Crystal	System	Method	Remark	Mean Cu-N nearest-neighbour distance for bonds between added atoms and the substrate [Å]
fcc Cu(100) with 4.9 N atoms per nm², deposited at random and annealed	mean of 2 samples, 102 Å² surface cell	DFT-r2SCAN	some of the deposited atoms didn't stay	1.93